Simulation summary

At the PBEsol ΔSCF on r2SCAN+rVV10 geometries level, a C atom (in a molecule with no bond to the surface; bonded to 3 H and N; one of 4 alike) of intact adsorbed W(NtBu)2(NMe2)2 on hydroxyl-covered (0001) face of alpha-Al2O3 bearing 15.3 bridged OH groups per square nanometre (coverage 0.73 per nm²) (remark: its lab check passed, but had no case like this) shows a C 1s core ionization energy (relative to the vacuum level of the surface with no adsorbate, calibrated using one experimental peak) of 289.90 eV.
At the PBEsol ΔSCF on r2SCAN+rVV10 geometries level, a C atom (in C8H24MoN4; bonded to 3 H and N; one of 8 alike) of reacted Mo(NMe2)4 (inserted into a surface Si-O bond) on a-SiO2 with F coverage of 4.1 nm⁻² (coverage 0.69 per nm²) (remark: its lab check passed, but had no case like this; one small patch, and a learned potential made the glass; the surface is metastable, as it has a lower form; other products may be lower) shows a C 1s core ionization energy (relative to the vacuum level of the surface with no adsorbate, calibrated using one experimental peak) of 290.57 eV.
According to HSE06 ΔSCF on r2SCAN+rVV10 geometries, a C atom (bonded to 3 H and N; C-N 1.46 Å; one of 7 alike) of intact adsorbed Ti(NMe2)4 on clean monoclinic ZrO2(-111) surface (coverage 0.75 per nm²) (remark: its lab check passed, but had no case like this) has a C 1s core ionization energy (relative to the vacuum level of the surface with no adsorbate, calibrated using one experimental peak) of 290.33 eV.
At the r2SCAN ΔSCF on r2SCAN+rVV10 geometries level, a C atom (bonded to 2 H and C, and to Si of the surface) of intact adsorbed GaEt3 on clean (0001) surface of β-Si3N4 (coverage 0.67 per nm²) (remark: its lab check passed, but had no case like this; the surface is metastable, as it has a lower form; partly dissociated, with a bond stretched by over 18%; at best metastable, as a reacted form is lower) shows a C 1s core ionization energy (relative to the vacuum level of the surface with no adsorbate, calibrated using one experimental peak) of 290.08 eV.